Computed values

Ge (germanium), substitutional nitrogen neighboring the oxygen interstitial (N_Ge–O_i), at the measured lattice, charge 0, spin 1/2, about C1 symmetry, nucleus: Ge with 4 Ge at 2.45 Å, 6.17 Å from the atom with the most spin by HSE06 (remark: the isotropic part lacks core polarization) => germanium-73 hyperfine tensor eigenvalue closest to zero -8.96 MHz, germanium-73 hyperfine tensor eigenvalue with the middle absolute value -9.27 MHz, germanium-73 hyperfine interaction along the principal axis of strongest coupling -12.2 MHz